Simulation summary

Compound; Space group; System; experiment; Functional; Remark; Result
Be4B; P4/nmm; neutral B vacancy, 40-atom cell; -; LAK; -; density of states within about 0.4 eV of the Fermi level 0.119 states/eV per atom
LuFe4Al8; I4/mmm; neutral aluminum vacancy (14-fold site), cell size N_atoms = 26; -; PBEsol; -; "density of states within about 0.4 eV of the Fermi level 0.645 states/eV per atom; spin polarisation near the Fermi level -26.41 %; largest spin moment on one atom 1.479 μB"
Mg4IrPtSi2; P-6m2; (11-20) surface, 8.4 Å film; -; PBEsol; -; surface energy 1.36 J/m²
In5As2Sb3; C2/m; neutral interstitial oxygen atom, 30-atom cell, chemical potentials of the pure elements; -; LDA; doubtful: it includes the strain energy of another functional's geometry; formation energy -1.93 eV
HfMn4Al; F-43m; -; -; PBEsol; -; "density of states within about 0.4 eV of the Fermi level 1.279 states/eV per atom; spin polarisation near the Fermi level 6.18 %; largest spin moment on one atom 0.125 μB"
MgSnP; -; thin film exposing the (10-11) face, ca. 8 Å thick, in the ordered crystal's own setting, outermost Sn sites occupied by Pb; -; r2SCAN; -; work function 4.00 eV
AgTeO3; P21/m; bismuth at the tellurium position (6-fold site), 1 out of 8; -; PBEsol; -; substitution energy 1.16 eV
TiIn3; I4/mmm; (100) facet, film thickness 6.2 Å; -; LDA; doubtful; density of states within about 0.2 eV of the Fermi level 1.109 states/eV per atom
FrRb2Br3; P-3m1; (10-10) facet, film thickness 8.6 Å; -; HSE06; -; surface energy 0.27 J/m²
TiV5Sb2; P-4m2; -; -; PBEsol; -; density of states within about 0.4 eV of the Fermi level 1.117 states/eV per atom
wolframite-type MgMoO4; -; sodium at the molybdenum position, 1 out of 4; -; PBEsol; doubtful; substitution energy 12.58 eV
In3NAsSb; Cm; neutral nitrogen vacancy, 36-atom cell, chemical potentials of the pure elements; -; PBEsol; -; formation energy -0.07 eV
TaW5; C2/m; (100) surface, 19.0 Å film; -; r2SCAN; -; "mean distance to the nearest neighbour 2.706 Å; distance between the film's outermost nuclei 17.37 Å; shortest distance between two atoms 2.577 Å"
CaInAlF6; P312; neutral Cu interstitial, 27-atom cell, from the pure elements; -; MACE-MPA-0 (machine-learned potential); -; formation energy 2.26 eV
Ca5MnSe6; C2/m; neutral Ca vacancy (site 1 of 3), 36-atom cell; -; PBEsol; -; "net spin moment of the cell 13 μB; largest spin moment on one atom 4.172 μB"
MgIn9Ga2; P4/mmm; neutral indium vacancy (site 3 of 4), cell size N_atoms = 24; -; HSE06; -; density of states within about 0.4 eV of the Fermi level 0.412 states/eV per atom
Hg7SeTe6; Cm; neutral mercury vacancy (site 3 of 7), 42-atom cell, chemical potentials of the pure elements; -; HSE06; doubtful: it includes the strain energy of another functional's geometry; formation energy 2.18 eV
Pd3AuIn; Cmcm; (100) surface, 4.6 Å film; -; r2SCAN; -; "mean distance to the nearest neighbour 2.740 Å; distance between the film's outermost nuclei 2.374 Å; shortest distance between two atoms 2.691 Å"
In5AlAs5Sb; P3m1; neutral In interstitial, 36-atom cell, from the pure elements; -; PBEsol; -; formation energy 1.89 eV
karrooite (MgTi2O5); Cmcm; Zr substituting for Ti, 1 in 12; undoped MgTi2O5 (pseudobrookite, Cmcm): band gap 3.4 eV; rev-vdW-DF2; -; "calculated widest gap near the Fermi level 2.894 eV; calculated gap between filled and empty levels 2.894 eV"
MgGa6Al; P4/mmm; neutral Mg vacancy, 32-atom cell, from the pure elements; -; LDA; doubtful: it includes the strain energy of another functional's geometry; formation energy 0.70 eV
Ga6AlP5As2; Cm; neutral phosphorus vacancy (site 5 of 5), cell size N_atoms = 42; -; PBEsol; doubtful: the moment doesn't fit the electron count, so bands are partly filled on this k-mesh; "net spin moment of the cell 0.888 μB; largest spin moment on one atom 0.110 μB"
BaSi2; Pnma; molybdenum at the silicon position (site 1 of 3), 1 out of 16; -; LDA; doubtful: the moment doesn't fit the electron count, so bands are partly filled on this k-mesh; calculated gap between filled and empty levels 0.000 eV
Ti6Mo2SiC3; C2; neutral Si-on-C antisite (next to 1 Mo and 5 Ti), 24-atom cell; -; r2SCAN; -; density of states within about 0.4 eV of the Fermi level 0.630 states/eV per atom